DFT results

NaY(SO$_{4}$)$_{2}$ (sodium yttrium sulfate) (space group No. 11) | r2SCAN | mean phonon frequency ⟨ω⟩ for Na atoms: 163 cm^-1 | mean phonon frequency ⟨ω⟩ for Y atoms: 183 cm^-1 | mean phonon frequency ⟨ω⟩ for S atoms: 693 cm^-1 | mean phonon frequency ⟨ω⟩ for O atoms: 511 cm^-1
α-indium iodate | r2SCAN | mean phonon frequency ⟨ω⟩ for In atoms: 167 cm^-1 | mean phonon frequency ⟨ω⟩ for I atoms: 187 cm^-1 | mean phonon frequency ⟨ω⟩ for O atoms: 413 cm^-1
ordered Zr$_{0.75}$Ti$_{0.25}$S$_{2}$ (space group No. 166) | r²SCAN+rVV10 | mean phonon frequency ⟨ω⟩ for Zr atoms: 151 cm^-1 | mean phonon frequency ⟨ω⟩ for Ti atoms: 189 cm^-1 | mean phonon frequency ⟨ω⟩ for S atoms: 249 cm^-1
Mg2MnIn3S8 (space group C2/m) | r2SCAN | mean phonon frequency ⟨ω⟩ for Mg atoms: 244 cm^-1 | mean phonon frequency ⟨ω⟩ for Mn atoms: 178 cm^-1 | mean phonon frequency ⟨ω⟩ for In atoms: 118 cm^-1 | mean phonon frequency ⟨ω⟩ for S atoms: 237 cm^-1